Relaxed structures from a DFT study of interstitial B at the 30° Shockley partial in C (Fd-3m)

They can include metastable forms and reference structures, such as a clean host or a free molecule. Learned potentials proposed many of the starting structures, and made any amorphous part.

The defect in the dipole's cell (BC576, net moment 1 μB), relaxed in r2SCAN:
577
Lattice="13.4648 -12.3769 0.6472 12.7765 12.3769 -0.4994 0 0 10.0687" pbc="T T T"
C 7.862 4.354 -0.155
C 7.868 5.913 -0.163
C 10.815 3.852 -0.053
C 15.18 3.861 -0.052
C 16.62 4.383 -0.086
C 16.612 5.913 -0.089
C 9.343 6.425 -0.09
C 18.056 6.431 -0.132
C 9.37 7.974 -0.055
C 9.402 1.783 -0.024
C 13.772 1.802 0.001
C 10.847 2.31 -0.019
C 12.269 4.368 -0.043
C 12.262 5.908 -0.045
C 13.716 6.421 -0.044
C 13.728 7.961 -0.023
C 10.846 8.484 -0.011
C 15.177 8.471 -0.037
C 15.202 10.01 0.003
C 8.115 -0.292 0.132
C 9.506 0.238 0.073
C 10.92 10.031 0.062
C 12.366 10.545 0.066
C 8.14 -1.854 0.204
C 18.4 -4.354 0.309
C 6.736 -3.942 0.31
C 6.735 -2.455 0.303
C 5.282 -4.43 0.374
C 19.931 -3.893 0.443
C 20.123 -2.376 0.493
C 3.857 -1.859 0.474
C 3.889 -0.281 0.566
C 2.509 0.252 0.632
C 2.631 1.817 0.748
C 21.547 -1.81 0.752
C 25.895 -0.26 0.784
C 24.477 0.272 0.824
C 4.131 2.318 0.808
C 21.551 -0.227 0.915
C 4.162 3.864 0.865
C 21.673 2.39 0.996
C 21.683 3.912 1.009
C 5.646 4.357 0.98
C 20.24 1.894 1.101
C 8.611 3.841 1.145
C 18.789 4.408 1.1
C 18.784 5.929 1.101
C 7.141 6.421 1.07
C 6.027 -0.437 1.203
C 7.183 1.745 1.156
C 15.947 1.811 1.229
C 8.639 2.294 1.189
C 17.377 2.336 1.178
C 13.003 3.855 1.223
C 17.353 3.875 1.157
C 10.075 4.363 1.187
C 14.45 4.371 1.21
C 10.071 5.908 1.185
C 14.441 5.908 1.207
C 11.536 6.422 1.215
C 15.888 6.422 1.185
C 11.555 7.965 1.243
C 15.894 7.954 1.199
C 14.571 -0.255 1.314
C 18.923 -0.234 1.252
C 11.653 0.253 1.325
C 16.004 0.268 1.279
C 11.591 1.796 1.262
C 13.034 2.314 1.251
C 13.016 8.479 1.253
C 13.06 10.023 1.304
C 14.507 10.538 1.296
C 11.756 -10.538 1.397
C 13.211 -10.025 1.395
C 13.241 -8.483 1.432
C 14.703 -7.973 1.447
C 11.784 -4.375 1.445
C 13.228 -3.859 1.432
C 13.19 -2.317 1.396
C 17.625 -2.309 1.429
C 10.283 -1.815 1.412
C 14.63 -1.799 1.381
C 10.223 -0.271 1.355
C 7.347 0.203 1.351
C 10.351 -7.959 1.472
C 10.352 -6.427 1.479
C 14.712 -6.429 1.461
C 11.798 -5.913 1.457
C 16.177 -5.917 1.49
C 16.168 -4.37 1.472
C 8.884 -3.883 1.493
C 17.639 -3.849 1.509
C 8.858 -2.345 1.461
C 19.12 -1.774 1.458
C 20.236 0.416 1.45
C 19.125 -6.456 1.625
C 7.456 -5.937 1.556
C 7.45 -4.417 1.554
C 6.011 -1.909 1.551
C 20.63 -4.413 1.725
C 4.56 -3.917 1.659
C 4.576 -2.393 1.676
C 4.74 0.214 1.798
C 22.12 -3.888 1.85
C 1.792 -0.27 1.876
C 0.374 0.261 1.916
C 22.209 -2.335 1.958
C 23.673 -1.825 1.985
C 23.761 -0.253 2.073
C 22.377 0.281 2.131
C 4.866 1.766 2.062
C 22.397 1.857 2.206
C 6.386 2.247 2.306
C 19.508 2.442 2.345
C 6.387 3.821 2.291
C 19.504 3.932 2.343
C 20.959 4.422 2.288
C 18.101 1.84 2.429
C 7.864 4.347 2.368
C 16.624 4.38 2.429
C 7.866 5.903 2.359
C 16.614 5.913 2.426
C 9.339 6.422 2.433
C 18.059 6.43 2.384
C 18.13 0.272 2.484
C 9.392 1.782 2.496
C 13.775 1.801 2.516
C 10.844 2.308 2.5
C 15.212 2.321 2.489
C 10.813 3.851 2.466
C 15.183 3.86 2.464
C 12.268 4.367 2.476
C 12.261 5.908 2.475
C 13.716 6.422 2.475
C 9.36 7.972 2.465
C 13.729 7.962 2.496
C 10.834 8.484 2.51
C 15.181 8.474 2.481
C 15.215 10.015 2.52
C 13.917 -10.549 2.64
C 12.451 -1.804 2.642
C 16.845 -1.791 2.647
C 12.399 -0.26 2.589
C 16.732 -0.246 2.553
C 9.466 0.24 2.604
C 13.832 0.259 2.564
C 10.887 10.031 2.576
C 12.347 10.546 2.586
C 11.053 -10.012 2.681
C 15.389 -10.034 2.661
C 11.072 -8.474 2.711
C 15.425 -8.491 2.707
C 12.521 -7.965 2.701
C 12.526 -6.426 2.711
C 9.626 -5.919 2.749
C 13.98 -5.914 2.713
C 9.614 -4.387 2.738
C 13.966 -4.373 2.698
C 11.052 -3.865 2.704
C 15.422 -3.857 2.704
C 11.019 -2.325 2.67
C 15.387 -2.316 2.654
C 8.117 -1.835 2.725
C 8.023 -0.3 2.66
C 16.899 -7.988 2.755
C 8.183 -6.438 2.791
C 16.911 -6.436 2.77
C 18.384 -5.926 2.838
C 18.385 -4.364 2.816
C 6.717 -3.9 2.832
C 6.702 -2.354 2.824
C 5.28 -4.421 2.891
C 19.87 -3.845 2.9
C 19.878 -2.272 2.861
C 3.892 -1.859 2.99
C 3.993 -0.301 3.071
C 2.556 0.247 3.132
C 21.43 -1.783 3.16
C 20.273 0.421 3.163
C 25.879 -0.261 3.313
C 21.591 -0.226 3.343
C 2.642 1.811 3.259
C 4.136 2.31 3.32
C 24.459 0.27 3.352
C 4.164 3.861 3.379
C 20.257 1.896 3.527
C 21.679 2.394 3.493
C 21.686 3.914 3.519
C 5.645 4.356 3.496
C 18.788 4.41 3.626
C 18.783 5.93 3.625
C 7.123 6.441 3.573
C 18.964 -0.209 3.722
C 7.16 1.738 3.684
C 15.945 1.812 3.747
C 8.632 2.288 3.71
C 17.374 2.339 3.697
C 8.605 3.837 3.665
C 13.003 3.855 3.739
C 17.351 3.877 3.676
C 10.071 4.362 3.707
C 14.449 4.371 3.725
C 10.066 5.911 3.705
C 14.44 5.908 3.723
C 11.531 6.423 3.733
C 15.886 6.422 3.7
C 15.892 7.952 3.717
C 14.567 -0.255 3.833
C 11.656 0.253 3.833
C 15.997 0.267 3.799
C 11.592 1.796 3.776
C 13.034 2.315 3.765
C 11.546 7.967 3.76
C 13.01 8.479 3.77
C 13.049 10.023 3.817
C 14.505 10.538 3.809
C 11.75 -10.54 3.918
C 13.208 -10.026 3.915
C 13.226 -3.859 3.946
C 13.188 -2.318 3.906
C 10.283 -1.815 3.922
C 14.628 -1.8 3.889
C 10.23 -0.27 3.862
C 7.269 0.202 3.936
C 13.239 -8.484 3.95
C 10.352 -7.958 3.987
C 14.701 -7.973 3.964
C 10.353 -6.427 3.995
C 14.709 -6.429 3.978
C 11.798 -5.913 3.974
C 16.173 -5.918 4.006
C 11.783 -4.375 3.961
C 16.161 -4.37 3.986
C 8.885 -3.883 4.003
C 17.628 -3.847 4.022
C 8.86 -2.345 3.972
C 17.595 -2.295 3.953
C 19.077 -1.746 3.976
C 19.118 -6.454 4.138
C 7.456 -5.937 4.066
C 7.45 -4.418 4.061
C 20.596 -4.368 4.215
C 4.556 -3.92 4.181
C 4.567 -2.4 4.212
C 5.985 -1.906 4.162
C 22.08 -3.867 4.355
C 22.112 -2.316 4.439
C 1.8 -0.271 4.382
C 4.66 0.22 4.382
C 0.381 0.259 4.422
C 23.611 -1.815 4.487
C 5.971 -0.433 4.527
C 23.696 -0.25 4.6
C 4.844 1.775 4.591
C 22.254 0.297 4.654
C 22.355 1.854 4.723
C 6.378 2.259 4.827
C 6.381 3.827 4.808
C 20.961 4.415 4.804
C 18.112 1.838 4.941
C 19.536 2.349 4.859
C 19.522 3.894 4.856
C 7.857 4.356 4.882
C 16.619 4.387 4.943
C 7.854 5.921 4.87
C 16.611 5.915 4.941
C 9.327 6.435 4.947
C 18.056 6.432 4.901
C 18.201 0.306 4.991
C 9.401 1.783 5.011
C 13.769 1.803 5.031
C 10.847 2.31 5.016
C 15.205 2.324 5.002
C 10.814 3.852 4.982
C 15.179 3.863 4.979
C 12.268 4.368 4.992
C 12.26 5.909 4.99
C 13.715 6.422 4.991
C 9.334 7.992 4.98
C 13.726 7.961 5.012
C 10.816 8.491 5.023
C 15.176 8.471 4.998
C 15.201 10.011 5.037
C 16.799 -1.786 5.149
C 12.389 -0.26 5.104
C 16.75 -0.239 5.055
C 9.506 0.238 5.107
C 13.82 0.259 5.078
C 10.853 10.033 5.084
C 12.334 10.548 5.094
C 13.919 -10.55 5.154
C 11.037 -10.019 5.199
C 15.39 -10.037 5.175
C 11.064 -8.478 5.229
C 15.424 -8.493 5.222
C 12.517 -7.968 5.218
C 12.523 -6.428 5.228
C 13.976 -5.916 5.229
C 13.96 -4.374 5.213
C 11.05 -3.865 5.22
C 15.408 -3.858 5.217
C 11.015 -2.324 5.185
C 15.361 -2.311 5.161
C 8.14 -1.854 5.238
C 12.446 -1.804 5.156
C 8.115 -0.292 5.166
C 16.897 -7.991 5.27
C 8.181 -6.437 5.308
C 16.905 -6.439 5.285
C 9.625 -5.919 5.266
C 9.612 -4.386 5.255
C 18.364 -4.363 5.326
C 6.737 -3.942 5.344
C 6.736 -2.455 5.337
C 19.823 -2.244 5.334
C 18.375 -5.927 5.353
C 5.282 -4.429 5.407
C 19.84 -3.826 5.4
C 3.857 -1.859 5.508
C 3.888 -0.281 5.601
C 21.356 -1.761 5.697
C 2.508 0.252 5.667
C 25.882 -0.262 5.816
C 2.63 1.816 5.782
C 4.13 2.317 5.842
C 21.505 -0.217 5.93
C 24.462 0.267 5.855
C 4.158 3.863 5.899
C 21.667 2.39 6.027
C 21.681 3.912 6.041
C 5.641 4.358 6.013
C 20.228 1.907 6.136
C 18.786 4.415 6.132
C 18.783 5.932 6.134
C 7.112 6.45 6.088
C 6.027 -0.437 6.237
C 7.182 1.746 6.191
C 8.638 2.295 6.223
C 17.363 2.363 6.201
C 8.608 3.844 6.178
C 17.346 3.888 6.184
C 10.071 4.366 6.22
C 14.449 4.372 6.243
C 10.065 5.915 6.217
C 14.44 5.909 6.24
C 11.53 6.426 6.246
C 15.887 6.423 6.218
C 15.894 7.954 6.232
C 14.557 -0.251 6.339
C 18.864 -0.183 6.286
C 15.983 0.277 6.302
C 11.59 1.796 6.296
C 15.937 1.821 6.256
C 13.033 2.315 6.283
C 13.003 3.855 6.256
C 11.545 7.971 6.272
C 13.009 8.481 6.282
C 13.047 10.025 6.329
C 14.501 10.538 6.324
C 11.75 -10.541 6.429
C 13.207 -10.027 6.428
C 13.18 -2.317 6.422
C 17.513 -2.297 6.43
C 10.283 -1.815 6.446
C 14.611 -1.797 6.401
C 18.962 -1.748 6.408
C 10.223 -0.271 6.389
C 7.347 0.203 6.386
C 11.652 0.253 6.358
C 13.237 -8.485 6.466
C 10.349 -7.959 6.505
C 14.698 -7.976 6.481
C 10.351 -6.427 6.512
C 14.705 -6.433 6.494
C 11.797 -5.914 6.491
C 16.164 -5.924 6.522
C 11.782 -4.376 6.478
C 16.143 -4.376 6.5
C 8.885 -3.882 6.527
C 13.224 -3.859 6.463
C 17.589 -3.855 6.527
C 8.859 -2.345 6.495
C 20.209 0.431 6.49
C 7.456 -5.936 6.59
C 7.451 -4.417 6.588
C 6.011 -1.909 6.586
C 19.109 -6.453 6.655
C 20.57 -4.356 6.728
C 4.561 -3.917 6.692
C 4.577 -2.393 6.71
C 4.74 0.214 6.832
C 22.058 -3.854 6.886
C 1.788 -0.27 6.908
C 0.37 0.26 6.947
C 22.068 -2.31 6.996
C 23.606 -1.814 7.007
C 23.742 -0.25 7.102
C 4.866 1.766 7.096
C 22.363 0.29 7.161
C 22.39 1.861 7.236
C 6.386 2.249 7.34
C 6.385 3.825 7.323
C 20.958 4.425 7.322
C 18.072 1.883 7.444
C 19.497 2.458 7.376
C 19.501 3.941 7.377
C 7.86 4.356 7.395
C 7.86 5.921 7.382
C 18.058 6.431 7.419
C 18.072 0.359 7.479
C 9.393 1.782 7.53
C 13.772 1.803 7.55
C 10.844 2.309 7.534
C 15.207 2.325 7.522
C 10.812 3.852 7.498
C 15.18 3.863 7.498
C 12.268 4.368 7.508
C 16.621 4.385 7.464
C 12.26 5.909 7.506
C 16.613 5.915 7.461
C 9.333 6.433 7.459
C 13.716 6.422 7.506
C 9.351 7.987 7.492
C 13.728 7.963 7.526
C 10.83 8.49 7.534
C 15.181 8.474 7.513
C 12.396 -0.259 7.623
C 16.69 -0.221 7.573
C 9.466 0.24 7.638
C 13.826 0.261 7.597
C 10.882 10.035 7.597
C 15.214 10.016 7.55
C 12.344 10.548 7.605
C 13.914 -10.55 7.673
C 11.05 -10.012 7.713
C 15.386 -10.036 7.695
C 11.07 -8.474 7.745
C 15.42 -8.495 7.742
C 12.519 -7.966 7.735
C 12.524 -6.427 7.746
C 13.976 -5.915 7.748
C 13.959 -4.374 7.734
C 11.052 -3.865 7.738
C 15.406 -3.856 7.737
C 11.019 -2.325 7.704
C 15.34 -2.309 7.676
C 19.431 -2.344 7.668
C 12.45 -1.803 7.676
C 16.752 -1.782 7.66
C 8.024 -0.3 7.694
C 16.892 -7.993 7.789
C 8.183 -6.437 7.826
C 16.897 -6.446 7.805
C 9.626 -5.918 7.784
C 9.615 -4.387 7.773
C 18.329 -4.393 7.844
C 8.118 -1.835 7.76
C 18.359 -5.939 7.872
C 5.28 -4.42 7.926
C 6.718 -3.9 7.866
C 19.758 -3.841 7.893
C 6.702 -2.354 7.858
C 3.891 -1.859 8.021
C 3.993 -0.301 8.104
C 2.555 0.247 8.165
C 20.258 0.432 8.165
C 25.879 -0.26 8.341
C 2.642 1.812 8.293
C 21.53 -1.697 8.392
C 21.611 -0.181 8.408
C 24.46 0.272 8.383
C 4.136 2.31 8.354
C 4.164 3.861 8.413
C 21.676 2.395 8.527
C 5.646 4.359 8.53
C 18.865 -0.136 8.646
C 20.247 1.901 8.554
C 21.685 3.914 8.554
C 7.13 6.447 8.598
C 18.771 -1.609 8.701
C 7.161 1.739 8.717
C 8.632 2.289 8.741
C 17.367 2.349 8.733
C 8.606 3.84 8.695
C 17.348 3.882 8.715
C 10.072 4.363 8.736
C 18.787 4.412 8.663
C 10.069 5.911 8.733
C 18.783 5.931 8.661
C 15.886 6.422 8.736
C 15.986 0.274 8.837
C 11.592 1.796 8.811
C 15.939 1.817 8.785
C 13.034 2.315 8.801
C 13.003 3.855 8.773
C 14.449 4.371 8.761
C 14.44 5.908 8.758
C 11.534 6.423 8.762
C 11.553 7.967 8.788
C 15.892 7.952 8.751
C 13.014 8.479 8.799
C 13.055 10.023 8.845
C 14.507 10.538 8.838
C 13.207 -10.025 8.948
C 13.186 -2.316 8.948
C 14.62 -1.796 8.931
C 10.231 -0.27 8.897
C 14.561 -0.252 8.872
C 11.657 0.253 8.869
C 11.749 -10.538 8.951
C 13.238 -8.483 8.985
C 10.351 -7.957 9.022
C 14.7 -7.973 9
C 10.353 -6.426 9.03
C 14.707 -6.429 9.014
C 11.798 -5.913 9.009
C 16.17 -5.918 9.043
C 11.783 -4.375 8.998
C 16.155 -4.368 9.029
C 8.885 -3.883 9.038
C 13.226 -3.859 8.984
C 8.861 -2.345 9.007
C 17.491 -2.278 8.973
C 10.285 -1.815 8.958
C 7.269 0.202 8.97
C 7.456 -5.937 9.101
C 7.451 -4.418 9.095
C 17.615 -3.839 9.062
B 20.137 -1.948 9.108
C 19.118 -6.45 9.17
C 4.556 -3.92 9.215
C 4.566 -2.4 9.246
C 5.985 -1.906 9.196
C 20.615 -4.366 9.264
C 22.123 -3.86 9.394
C 1.802 -0.271 9.414
C 4.66 0.22 9.416
C 22.278 -2.299 9.541
C 23.696 -1.814 9.547
C 0.384 0.26 9.454
C 5.971 -0.433 9.56
C 23.721 -0.242 9.64
C 4.845 1.776 9.625
C 22.274 0.316 9.703
C 22.362 1.863 9.765
C 6.384 3.827 9.842
C 20.961 4.413 9.839
C 6.379 2.26 9.86
C 19.538 2.341 9.894
C 19.522 3.89 9.892
C 18.202 0.29 10.013
C 18.116 1.827 9.978
C 15.208 2.323 10.043
C 12.392 -0.26 10.143
C 16.755 -0.241 10.097
C 13.824 0.259 10.119
C 13.921 -10.548 10.187
C 11.04 -10.014 10.235
C 15.392 -10.035 10.209
C 11.017 -2.324 10.223
C 15.37 -2.31 10.218
C 12.449 -1.804 10.196
C 16.811 -1.784 10.209
C 11.067 -8.476 10.264
C 15.426 -8.491 10.257
C 12.519 -7.966 10.253
C 16.901 -7.988 10.306
C 8.181 -6.438 10.343
C 12.525 -6.427 10.264
C 16.913 -6.434 10.322
C 9.625 -5.919 10.301
C 13.978 -5.914 10.266
C 9.612 -4.386 10.29
C 13.964 -4.372 10.253
C 11.05 -3.865 10.256
C 15.416 -3.855 10.262
C 18.389 -5.921 10.39
